Calculated properties

Formula & System & Theory & Remark & Result \\
\hline
bare Mo(110) & bis(tert-butylimido)bis(dimethylamido)molybdenum adsorbed on a full inhibitor layer of bis(dimethylamino)dimethylsilane (bound by SiMe2(NMe2)2 → SiC6H17N2* + ½ H2; 2.0 per nm²), less one molecule per cell,, 1.54 nm² cell, gas at 10 Pa & transition-state theory on optB88-vdW//r2SCAN+rVV10 & not checked against measurements; the inhibitors move aside, over an unknown barrier; with estimated vibrations & log10 of the equilibrium fractional coverage of the molecular (non-dissociated) precursor state at 250 °C, ignoring its reactions -4.0 \\
Cu2O(100) with 5.6 bridging OH per nm² (a model of copper's native oxide) & HfCl4 adsorbed on a full inhibitor layer of ethanol (bound by EtOH + OH* → C2H5O* + H2O; 5.6 per nm²), less one molecule per cell,, 1.43 nm² cell, gas at 10 Pa & transition-state theory on HSE06-D3(BJ)//r2SCAN+rVV10 & not checked against measurements; with estimated vibrations & log10 of the equilibrium fractional coverage of the molecular (non-dissociated) precursor state at 250 °C, ignoring its reactions -2.7 \\
amorphous WO3 slab with a surface OH density of 4.1 per nm², modeling the native oxide on tungsten & Mo(C6H6)2 adsorbed, 1.46 nm² periodic slab, gas held at 10 Pa & transition-state theory on optB88-vdW//r2SCAN+rVV10 & not checked against measurements; a structure isn't fully relaxed; an electron probably moves on adsorption; may be too low, as electrons probably enter the slab's coarsely sampled conduction band; one patch of a glass that a learned potential made; the adsorbed molecule is an ion & log10 of the equilibrium fractional coverage of the molecular (non-dissociated) precursor state at 250 °C, ignoring its reactions 0.0 \\
amorphous HfO2 with 6.7×10¹⁴ OH/cm² & HfI4 adsorbed on a full inhibitor layer of butylphosphonic acid (bound by BuPO3H2 + OH* → PC4H10O3* + H2O; 3.3 per nm²), 1.19 nm² periodic slab, gas held at 10 Pa & transition-state theory on HSE06-D3(BJ)//r2SCAN+rVV10 & not checked against measurements; one patch of a glass that a learned potential made; with estimated vibrations & log10 of the equilibrium fractional coverage of the molecular (non-dissociated) precursor state at 250 °C, ignoring its reactions -6.8 \\
amorphous SiO2 with 4.1 OH per nm² & tetrakis(ethylmethylamido)hafnium adsorbed, 1.45 nm² cell, gas at 10 Pa & transition-state theory on rev-vdW-DF2//r2SCAN+rVV10 & not checked against measurements; one patch of a glass that a learned potential made; the slab has a lower form & log10 of the equilibrium fractional coverage of the molecular (non-dissociated) precursor state at 250 °C, ignoring its reactions -6.0 \\
amorphous Si3N4 at coverages of 4.3 NH2/nm² and 4.3 NH/nm² after conversion of one N-H* site to N-WCl4* by WCl5 with release of HCl & H2 adsorbed, 1.16 nm² periodic slab, gas held at 10 Pa & transition-state theory on HSE06-D3(BJ)//r2SCAN+rVV10 & not checked against measurements; one patch of a glass that a learned potential made; the slab has a lower form & log10 of the equilibrium fractional coverage of the molecular (non-dissociated) precursor state at 250 °C, ignoring its reactions -8.0 \\
bare W(110) surface & pentakis(dimethylamido)tantalum adsorbed on a full inhibitor layer of aniline (bound by aniline → C6H6N* + ½ H2; 2.0 per nm²), less one molecule per cell,, 1.48 nm² periodic slab, gas held at 10 Pa & transition-state theory on rev-vdW-DF2//r2SCAN+rVV10 & not checked against measurements; with estimated vibrations & log10 of the equilibrium fractional coverage of the molecular (non-dissociated) precursor state at 250 °C, ignoring its reactions -6.8 \\
bare TiN(100) & MoOCl4 adsorbed on a full inhibitor layer of butylphosphonic acid (bound by BuPO3H2 → PC4H10O3* + ½ H2; 5.6 per nm²), 1.78 nm² cell, gas at 10 Pa & transition-state theory on r2SCAN+rVV10 & not checked against measurements; each molecule is taken to wait as the bound ion; the adsorbed precursor is ionized, so this holds only at about one per cell; with estimated vibrations & log10 of the equilibrium fractional coverage of the molecular (non-dissociated) precursor state at 400 °C, ignoring its reactions -2.4 \\
bare Ru(0001) & (cyclopentadienyl)tris(dimethylamido)hafnium adsorbed on a full inhibitor layer of methanesulfonic acid (bound by MeSO3H → CH3SO3* + ½ H2; 5.7 per nm²), less one molecule per cell,, 1.57 nm² cell, gas at 10 Pa & transition-state theory on rev-vdW-DF2//r2SCAN+rVV10 & not checked against measurements; with estimated vibrations & log10 of the equilibrium fractional coverage of the molecular (non-dissociated) precursor state at 250 °C, ignoring its reactions -10.6 \\
amorphous Al2O3 with 7.2 OH per nm² & tricarbonyl(cycloheptatriene)molybdenum adsorbed, 1.11 nm² cell, gas at 10 Pa & transition-state theory on optB88-vdW//r2SCAN+rVV10 & not checked against measurements; one patch of a glass that a learned potential made; the slab has a lower form & log10 of the equilibrium fractional coverage of the molecular (non-dissociated) precursor state at 250 °C, ignoring its reactions -3.6 \\
bare Co(0001) & tetrakis(dimethylamido)hafnium adsorbed on a full inhibitor layer of 3-hexyne (bound by hexyne → C6H9* + ½ H2; 3.4 per nm²), 1.47 nm² cell, gas at 10 Pa & transition-state theory on rev-vdW-DF2//r2SCAN+rVV10 & not checked against measurements; with estimated vibrations & log10 of the equilibrium fractional coverage of the molecular (non-dissociated) precursor state at 250 °C, ignoring its reactions -9.8 \\
amorphous TiO2 with 4.1 OH per nm² & tricarbonyl(2,3-dimethylbutadiene)ruthenium adsorbed, 1.46 nm² cell, gas at 10 Pa & transition-state theory on HSE06-D3(BJ)//r2SCAN+rVV10 & not checked against measurements; one patch of a glass that a learned potential made & log10 of the equilibrium fractional coverage of the molecular (non-dissociated) precursor state at 250 °C, ignoring its reactions -3.6 \\
amorphous Ta2O5 with 4.7 OH per nm² & MoCl5 adsorbed on a full inhibitor layer of acetylacetone (enol) (bound by Hacac + OH* → C5H7O2* + H2O; 3.1 per nm²), 1.27 nm² cell, gas at 10 Pa & transition-state theory on rev-vdW-DF2//r2SCAN+rVV10 & not checked against measurements; one patch of a glass that a learned potential made; the slab has a lower form; with estimated vibrations & log10 of the equilibrium fractional coverage of the molecular (non-dissociated) precursor state at 400 °C, ignoring its reactions -7.5 \\